Computed values

LAK on r²SCAN geometries gives a Zn atom (bonded to 5 O; 3.88 Å from the defect) at an O vacancy (charge +2; the missing O was bonded to 2 In, 1 Ga and 1 Zn; nearest metals Ga at 2.2 Å, In at 2.3 Å, In at 2.6 Å, Zn at 3.7 Å and Zn at 3.7 Å) in reduced-density amorphous InGaZnO4 (ρ = 5.53 g cm⁻³) (remark: such values missed their lab check; a learned potential made the glass; includes a lasting rearrangement of the glass) a ⁶⁷Zn quadrupolar coupling constant C_Q of -21.3 MHz.
RPBE at r²SCAN's lattice gives the C_Si-K_i associate in quartz (silica) (P3221) (charge 0, C1 symmetry, local vibrational mode: the 2nd highest of 3, in a phonon gap) (remark: its lab check passed, but had no case like this) a ν_harm of 991 cm⁻¹.